Crystal  Symmetry  Functional  Result
AlBe₃CuO₅  R3m  r²SCAN+U  calculated density 4.10 g/cm³; signed distance to the hull of all other phases (positive above) 5 meV/atom
Ni2CrWO8  P2  Meep, on r²SCAN with the gap of HSE06  wire-grid polarizer extinction ratio at 193 nm 25.8 dB; wire-grid polarizer transmittance at 193 nm 28 %
SnMgCs₂Te₄  C2/c  HSE06  calculated E_g 1.4 eV
CdBaGeS₄  Fdd2  r²SCAN+rVV10  low-frequency dielectric constant 9